DFT results

## Pb3Sn3SeTe5 (110) surface [P2/m], 11.6 Å thick film
mBEEF results
remark: doubtful: it includes the strain energy of another functional's geometry
surface formation energy: 0.3 J/m²